Computed values

[r²SCAN+rVV10] AlMe3 adsorbed on α-quartz SiO2(0001) with 9.7 geminal silanols per nm², molecular adsorption, coverage 0.70 nm⁻² (remark: this method missed its lab check; counts from the monomer, though the vapour can be largely dimers): adsorption energy (negative if bound) = -1.05 eV
[rev-vdW-DF2] CO2 on clean TiN(100), molecular adsorption, coverage 0.86 nm⁻² (remark: the same calculation in r2SCAN+rVV10 missed its lab check): adsorption energy (negative if bound) = -0.88 eV
[ωB97M-V//r²SCAN+rVV10] benzaldehyde adsorbed on Si(100)-(2×1), with one Cl on each dimer atom, molecular adsorption, coverage 0.85 nm⁻² (remark: not checked against measurements; at best metastable, as a reacted form is lower in r2SCAN+rVV10): adsorption energy (negative if bound) = -0.44 eV
[r²SCAN+rVV10//rev-vdW-DF2] CH3NC(CH3)NCH2/Ru(10-11) (remark: the same calculation in rev-vdW-DF2 missed its lab check): adsorption energy (negative if bound) = -4.17 eV, formation energy (against CH4(g), NH3(g) and H2(g)) = 2.75 eV
[r²SCAN+rVV10] N2H4 on amorphous Si3N4 bearing NH2 and NH at 4.3 and 4.3 per nm², respectively, molecular adsorption, coverage 0.86 nm⁻² (remark: not checked against measurements; one small patch, and a learned potential made the glass; the surface is metastable, as it has a lower form): adsorption energy (negative if bound) = -0.89 eV
[rev-vdW-DF2] Hf(NEtMe)4 adsorbed on W(110), with half a layer of O in threefold hollows (2×1), molecular adsorption, coverage 0.59 nm⁻² (remark: not checked against measurements; partly dissociated, with a bond stretched by over 18%; at best metastable, as a reacted form is lower in r2SCAN+rVV10): adsorption energy (negative if bound) = -2.05 eV
[ωB97M-V//r²SCAN+rVV10] SiMe2(NMe2)2 adsorbed on fluorinated monoclinic HfO2(-111), with 18.3 F per nm², molecular adsorption, coverage 0.76 nm⁻² (remark: not checked against measurements; the surface is metastable, as it has a lower form; a bond of the surface opens): adsorption energy (negative if bound) = -1.87 eV
[ωB97M-V//r²SCAN+rVV10] N2H4 adsorbed on bare MgO(100), coverage 0.71 per nm², intact: adsorption energy (negative if bound) = -0.89 eV
[ωB97M-V//r²SCAN+rVV10] H2O2 on the OH/H-terminated Si0.5Ge0.5(100) surface (OH on each dimer's Si, H on its Ge, on alternate sides of the row), molecular adsorption, coverage 0.82 nm⁻² (remark: not checked against measurements; one random arrangement of the alloy; at best metastable, as a reacted form is lower in r2SCAN+rVV10): adsorption energy (negative if bound) = -0.64 eV
[ωB97M-V//r²SCAN+rVV10] CH3 adsorbed on fluorinated α-Al2O3(0001), with 15.3 bridging F per nm², coverage 0.73 per nm², intact (remark: not checked against measurements): adsorption energy (negative if bound) = -0.11 eV
[vdW-DF2] COS on bare NiSi(010), Miller indices referred to the Pnma cell with b as the short axis, molecular adsorption, coverage 0.89 nm⁻² (remark: not checked against measurements; the thin slab distorts; the surface is metastable, as it has a lower form): adsorption energy (negative if bound) = -0.69 eV
[rev-vdW-DF2//r²SCAN+rVV10] atomic Cl adsorbed on bare zinc-blende ZnS(110), at an adsorbate coverage of 0.82 per square nanometre (remark: the same calculation in r2SCAN+rVV10 missed its lab check; the gap nearly closes, so it's sensitive to the cell and method): adsorption energy (negative if bound) = -1.59 eV, adsorption energy (against half a free Cl2 molecule) = -0.18 eV
[RPBE//rev-vdW-DF2] HCN adsorbed on the Si-terminated NbSi2(10-12) surface (remark: the same calculation in rev-vdW-DF2 missed its lab check): adsorption energy (negative if bound) = -1.36 eV, formation energy (against CH4(g), NH3(g) and H2(g)) = 1.84 eV
[r²SCAN+rVV10] CNMe adsorbed on bare Cu(111), molecular adsorption, coverage 1.14 nm⁻² (remark: this method missed its lab check): adsorption energy (negative if bound) = -1.46 eV
[rev-vdW-DF2] HfCp(NMe2)3 adsorbed on Ir(111), with a quarter layer of O in fcc hollows (2×2), molecular adsorption, coverage 0.98 nm⁻² (remark: not checked against measurements): adsorption energy (negative if bound) = -1.94 eV
[ωB97M-V//r²SCAN+rVV10] SiCl4 on fluorinated bixbyite In2O3(111) (3.4 bridging F/nm²), molecular adsorption, coverage 0.56 nm⁻² (remark: not checked against measurements; at best metastable, as a reacted form is lower in r2SCAN+rVV10; a bond of the surface opens): adsorption energy (negative if bound) = -1.09 eV
[r²SCAN+rVV10] EtSH adsorbed on hydroxylated anatase TiO2(001), with 4.7 terminal OH per nm², molecular adsorption, coverage 0.78 nm⁻² (remark: not checked against measurements; the real surface's reconstruction is left out): adsorption energy (negative if bound) = -0.68 eV
[r²SCAN+rVV10] Ru(EtCp)2 adsorbed on bare θ-TaN(0001), ending in Ta, coverage 1.12 per nm², intact (remark: this method missed its lab check; the program warned about an electronic state; partly dissociated, with a bond stretched by over 18%; the surface is metastable, as it has a lower form; at best metastable, as a reacted form is lower in r2SCAN+rVV10): adsorption energy (negative if bound) = -4.39 eV
[RPBE-D3//r²SCAN+rVV10] NH3 adsorbed on GaAs(100)-(2×2), ending in As-S pairs, molecular adsorption, coverage 0.78 nm⁻² (remark: not checked against measurements): adsorption energy (negative if bound) = -0.42 eV
[r²SCAN+rVV10//rev-vdW-DF2] Al(C2H5)2I adsorbed on the Al-terminated Al3Ta(110) surface (remark: the same calculation in rev-vdW-DF2 missed its lab check; some starts fell apart, so it may be short-lived): adsorption energy (negative if bound) = -1.94 eV, formation energy (against Al(s), CH4(g), HI(g) and H2(g)) = 0.16 eV
[optB88-vdW//rev-vdW-DF2] WO2I on Si-terminated tetragonal WSi2(112) (remark: the same calculation in rev-vdW-DF2 missed its lab check): adsorption energy (negative if bound) = -4.96 eV, formation energy (against W(s), HI(g), H2O(g) and H2(g)) = -3.51 eV
[RPBE-D3//r²SCAN+rVV10] SiH4 on bare alpha-MoO3(010), molecular adsorption, coverage 0.77 nm⁻² (remark: not checked against measurements; at best metastable, as a reacted form is lower in r2SCAN+rVV10): adsorption energy (negative if bound) = -0.17 eV
[RPBE//rev-vdW-DF2] O2/Rh(211) (remark: the same calculation in rev-vdW-DF2 missed its lab check; some starts fell apart, so it may be short-lived): adsorption energy (negative if bound) = -1.64 eV, formation energy (against H2O(g) and H2(g)) = 3.08 eV
[vdW-DF2] acetone adsorbed on bare β-Mo2N(001), coverage 0.69 per nm², intact (remark: the same calculation in r2SCAN+rVV10 missed its lab check; the surface is metastable, as it has a lower form): adsorption energy (negative if bound) = -1.12 eV
[ωB97M-V//r²SCAN+rVV10] Ta(NtBu)(NEt2)3 adsorbed on bare Cu2O(111), molecular adsorption, coverage 0.81 nm⁻² (remark: not checked against measurements; the surface is metastable, as it has a lower form): adsorption energy (negative if bound) = -3.02 eV
[r²SCAN+rVV10//rev-vdW-DF2] CH3Cl(ads) on IrSi(011) (b < a < c setting) with outermost Si layer (remark: the same calculation in rev-vdW-DF2 missed its lab check): adsorption energy (negative if bound) = -0.60 eV, formation energy (against CH4(g), HCl(g) and H2(g)) = 0.34 eV
[ωB97M-V//r²SCAN+rVV10] HfCl4 on hydroxylated w-ZnO(0001) with 5.6 bridge-bonded OH per nm², molecular adsorption, coverage 0.92 nm⁻² (remark: not checked against measurements; the slab has an unscreened polarization field; a bond of the surface opens): adsorption energy (negative if bound) = -3.83 eV
[r²SCAN+rVV10//rev-vdW-DF2] Al(CH3CH(CH2)CH3)2Cl adsorbed on Al/Ni-terminated NiAl(110) (remark: the same calculation in rev-vdW-DF2 missed its lab check): adsorption energy (negative if bound) = -1.66 eV, formation energy (against Al(s), CH4(g), HCl(g) and H2(g)) = 2.96 eV
[r²SCAN+rVV10//rev-vdW-DF2] NH3 adsorbed on CO-precovered Mo(110) with 12.5 CO per nm², 1.12 nm² surface supercell (remark: the same calculation in rev-vdW-DF2 missed its lab check on clean surfaces): adsorption energy (negative if bound) = -1.40 eV, change in adsorption energy from the clean surface (positive if weaker) = -0.19 eV
[r²SCAN+rVV10//rev-vdW-DF2] HCN/C54-TiSi2(131) (Si/Ti-terminated, axis convention a < b < c) (remark: the same calculation in rev-vdW-DF2 missed its lab check; the surface itself rearranges): adsorption energy (negative if bound) = -2.20 eV, formation energy (against CH4(g), NH3(g) and H2(g)) = 1.38 eV
[rev-vdW-DF2] SiCl2I2 adsorbed on Si-terminated ZrSi2(021) (axes c < a < b) (remark: this method missed its lab check): adsorption energy (negative if bound) = -0.77 eV, formation energy (against HCl(g), SiH4(g), HI(g) and H2(g)) = -3.64 eV
[HSE06-D3//r²SCAN+rVV10] trisilylamine adsorbed on bare Ge(100), with buckled dimers (p(2×2)), molecular adsorption, coverage 0.78 nm⁻² (remark: the same calculation in r2SCAN+rVV10 missed its lab check; at best metastable, as a reacted form is lower in r2SCAN+rVV10): adsorption energy (negative if bound) = -1.11 eV